| Formula | System | Functional | Remark | Thermochemical threshold energy at 0 K [eV] |
|---|---|---|---|---|
| the gas-phase dissociative ionization e⁻ + SiH(CF3) → SiH + CF3⁺ + 2 e⁻ | - | r2SCAN-D4//ωB97X-D3(BJ) | not checked against measurements | 11.90 |
| the gas-phase ion-pair formation e⁻ + CH3CF=CH2 → CH3CFCH⁺ + H⁻ + e⁻ | parent molecule: 2-fluoropropene | r2SCAN-D4//ωB97X-D3(BJ) | not checked against measurements | 13.10 |
| gas-phase dissociative ionization e⁻ + AsH2(NHMe) → AsH2 + NHMe⁺ (rearranged) + 2 e⁻ | - | ωB97M-V//ωB97X-D3(BJ) | not checked against measurements | 8.43 |
| gas-phase dissociative electron attachment e⁻ + GeCpCl3 → GeCpCl2⁻ (rearranged) + Cl | - | r2SCAN-D4//ωB97X-D3(BJ) | not checked against measurements | 0.47 |
| the gas-phase dissociative ionization e⁻ + YCl2(SH) → YCl2 + SH⁺ + 2 e⁻ | - | B2GP-PLYP-D3(BJ)//ωB97X-D3(BJ) | not checked against measurements | 14.26 |
| gas-phase dissociative electron attachment e⁻ + SiH2(NEt2)2 → SiH(NEt2)2⁻ + H | - | r2SCAN-D4//ωB97X-D3(BJ) | not checked against measurements | 2.78 |
| the gas-phase dissociative ionization e⁻ + YCl3(AsH3) → YCl2(AsH3) + Cl⁺ + 2 e⁻ | - | ωB97M-V//ωB97X-D3(BJ) | not checked against measurements | 18.73 |
| gas-phase dissociative electron attachment e⁻ + GaMe3 → GaMe2⁻ + CH3 | - | PBE0-D3(BJ)//ωB97X-D3(BJ) | not checked against measurements | 2.24 |